Computed values

CH3CH2I on CH2CHCH2-precovered Ir(111) (2.9 CH2CHCH2/nm²), A = 1.03 nm² by RPBE//rev-vdW-DF2 (remark: the same calculation in rev-vdW-DF2 missed its lab check on clean surfaces) => Ead (negative = bound) 0.79 eV, change in adsorption energy relative to the clean surface (positive = weaker binding) 0.94 eV
gaseous ScCp2(SiH3), name: bis(cyclopentadienyl)(silyl)scandium by binary-encounter-Bethe (BEB) theory on G0W0 levels//ωB97X-D3(BJ) (remark: not checked against measurements) => peak total electron-impact ionisation cross-section 33.0 Å², position of the maximum in the electron ionisation cross-section 68 eV
chlorine incorporated in place of oxygen in the amorphous Ga2O3 network, O site originally coordinated by three Ga atoms at 1.79, 1.86 and 1.98 Å by DD-PBE0 (remark: a learned potential made the glass; not checked against measurements; one site in one model; one of its charges may have a lower form; the ion has left its site, so it's more like an interstitial near a neutral vacancy; includes a lasting rearrangement of the glass) => transition level ε(+/-) measured down from the CBM 0.78 eV
amorphous indium zinc oxide with an atomic In:Zn ratio of 5:1, O atom (neighbours In at 2.08 Å (which has 6 O), In at 2.10 Å (5 O), In at 2.14 Å (6 O); 2.75 Å from the defect) at interstitial H (charge -1; as H on metal; nearest metals In at 1.9 Å, In at 2.0 Å, Zn at 2.7 Å, In at 3.2 Å and In at 3.4 Å) by r²SCAN ΔSCF (remark: not checked against measurements; a learned potential made the glass; usually not the lowest form at this charge; without the cell's charged background, about 0.2 eV higher per unit of positive charge) => O 1s XPS binding energy shift vs. the mean over O atoms in the defect-free film -0.47 eV